DFT results

r²SCAN predicts that an O atom (bonded to 3 In and 1 Zn; 2.61 Å from the defect) at an O vacancy holding two H (charge +2; as one H on metal and a hydroxyl; the missing O was bonded to 3 In and 1 Zn; nearest metals Zn at 1.7 Å, In at 2.2 Å, In at 2.3 Å, In at 2.5 Å and Zn at 3.0 Å) in amorphous InGaZnO4 (remark: such values missed their lab check; a learned potential made the glass) has an oxygen-17 quadrupolar coupling C_Q of 1.40 MHz and an EFG asymmetry parameter η of 0.11.
LAK on r²SCAN geometries gives an O atom (bonded to 2 In and 1 Ga; 2.76 Å from the defect) at interstitial H (charge -1; as H on metal; nearest metals Zn at 1.7 Å, In at 2.0 Å, In at 2.6 Å, Zn at 3.0 Å and Ga at 3.1 Å) in amorphous multicomponent oxide with In, Ga and Zn cations in a mole ratio of 1:2:1 (remark: such values missed their lab check; a learned potential made the glass; usually not the lowest form at this charge) an oxygen-17 quadrupolar coupling C_Q of 4.09 MHz.
HSE06 on r²SCAN geometries gives an O atom (bonded to 3 In and 1 Zn; 2.82 Å from the defect) at an O vacancy holding one H (charge +1; as H on metal; the missing O was bonded to 3 In; nearest metals In at 2.1 Å, In at 2.3 Å, In at 2.4 Å, In at 2.9 Å and Zn at 3.2 Å) in amorphous multicomponent oxide with In, Ga and Zn cations in a mole ratio of 10:1:1 (remark: such values missed their lab check; a learned potential made the glass) an oxygen-17 quadrupolar coupling C_Q of -2.14 MHz.
LAK on r²SCAN geometries gives an O atom (bonded to 2 In and 1 Ga; 2.93 Å from the defect) at interstitial H (charge +1; as a hydroxyl; nearest metals In at 2.6 Å, In at 2.6 Å, In at 3.0 Å, Ga at 3.2 Å and In at 3.8 Å) in amorphous multicomponent oxide with In, Ga and Zn cations in a mole ratio of 3:1:1 (remark: such values missed their lab check; a learned potential made the glass) an oxygen-17 quadrupolar coupling C_Q of 5.43 MHz.